Calculated properties

At the ωB97X-D3(BJ) level, a ligand-transfer intermediate in the gas-phase reaction Rh(CH₂CHCH₂)₃ + Zn(C₂H₅)₂ → Rh(CH₂CHCH₂)₂(C₂H₅) + Zn(CH₂CHCH₂)(C₂H₅) (spin singlet, new bonds made and old ones not yet broken, off-path) shows a C-Zn Mayer bond order (longer additional bond between the two reactants) of 0.18 and a total Hirshfeld charge on the first reactant's atoms of 0.00 e.